transition state 1 in the aqueous-phase Ga–N scission of the GaN model cluster Ga(OH)2(H2O)-NH2 by H3PO4, 3 further explicit waters, etchant at 1 mol/L, a path on which the metal first binds the new group; at this point: Ga-O forms and 2 H transfers / B3LYP-D4/C-PCM / Ga(central)–N(leaving) bond length 2.031 Å / modulus of the imaginary frequency ω_i 89 cm⁻¹ / forming Ga–O bond distance 2.636 Å / ∠(forming bond, bond to LG) 175 °
gaseous Ga(NMe3), name: (trimethylamine)gallium / ωB97X-D3(BJ) / gallium–nitrogen distance 2.354 Å
reaction intermediate for Ga–N bond cleavage by H2PO4⁻ in the GaN cluster model Ga(OH)2(H2O)-NHGa(OH)2(H2O) in aqueous solution, 3 further explicit waters, etchant at 1 mol/L, a path on which the metal first binds the new group; at this point: with the bond whole and a new group other than water on the metal / B3LYP-D4/C-PCM / Ga(central)–N(leaving) bond length 1.979 Å
the second transition state in the aqueous cleavage of the Ga-N bond of GaCl2(H2O)-NH2 (a cluster model of GaN) by H3PO4, 3 further explicit waters, etchant at 1 mol/L, a path on which the metal first binds the new group; at this point: Ga-N breaks / B3LYP-D4/C-PCM / Ga(central)–N(leaving) bond length 2.886 Å / modulus of the imaginary frequency ω_i 142 cm⁻¹